Simulation summary

* InS (space group #12), two-dimensional (2D) nanosheet, 2 layers: r²SCAN+D4 cleavage energy 0.41 J/m²
* W2MoS6 (space group #8), two-dimensional (2D) nanosheet, 1 layer: MACE-MPA-0+D3(BJ) (machine-learned potential) cleavage energy 0.54 J/m²